Task: estimate the DFT-r2SCAN result for H-doped MgZnO2 (Pmc2₁), 6.25% H_O, 2.6×10²¹ cm⁻³ (ordered alloy, periodic array of neutral dopants, site beside 2 Mg and 2 Zn, at the undoped r2SCAN lattice, site symmetry m) (remark: not checked against measurements; another form is close in energy, and other methods may prefer it).
Answer: average first-shell distance around hydrogen 2.068 Å, shortest distance from H to an atom in its first coordination shell 1.923 Å, d_max(H–NN) 2.236 Å, H offset from the regular lattice position 0.14 Å, mean undoped-host bond length at the substitution site 1.977 Å and mean stress-free linear lattice strain 0.406 %